DFT results

Task: estimate the SevenNet-l3i5+D3(BJ) (machine-learned potential) result for CuAsO$_4$ in #109.
Answer: compression modulus 190 GPa

Q: What does GGA-PBEsol give for Sr$_3$Ba$_3$Ge$_2$O$_2$ in #166?
A: The compression modulus is 46 GPa.

Q: What does r²SCAN give for Ti3Ta3GeSi2 in P-62m?
A: The compression modulus is 186 GPa.

Task: estimate the PET-OMat-S (machine-learned potential) result for SnPd$_2$BaSb in #11.
Answer: compression modulus 67 GPa

Q: What does PET-OMAD-S (machine-learned potential) give for Ba8SiGeBr8 in P-1?
A: The compression modulus is 12 GPa.

Q: What does SevenNet-0 (machine-learned potential) give for RbCsSe in #129?
A: The compression modulus is 13 GPa.

Q: What does SevenNet-l3i5 (machine-learned potential) give for Fe3Ni4Ga in I4/mmm?
A: The compression modulus is 143 GPa.

Task: estimate the GGA-PBEsol result for Ca2Co4Ge3P in P4mm.
Answer: compression modulus 104 GPa

Task: estimate the GGA-PBEsol result for TaVCrC2 in R3m.
Answer: compression modulus 274 GPa

Task: estimate the GGA-PBEsol result for Mo$_2$W$_3$Ta$_2$ in #12.
Answer: compression modulus 278 GPa

Task: estimate the MACE-MPA-0 (machine-learned potential) result for GeCr$_2$VSe$_2$S$_4$ in #1.
Answer: compression modulus 64 GPa

Q: What does r²SCAN give for Ag$_5$CuSc$_4$ in #65?
A: The compression modulus is 94 GPa.